Computed values

Crystal & Space group & Case & Functional & Result \\
\hline
Ni4GeSi & P4/mmm & - & r2SCAN & unit-cell parameter a 3.661 Å; c-axis length 5.669 Å; mass per unit volume 7.330 g/cm³; mean distance to the closest neighbouring atom 2.290 Å; average distance from Ni to its 9 nearest neighbors 2.481 Å \\
Sr2Pt6BC & P4mm & 1 + 1 superlattice & r2SCAN & average volume per atom 16 Å³ per atom \\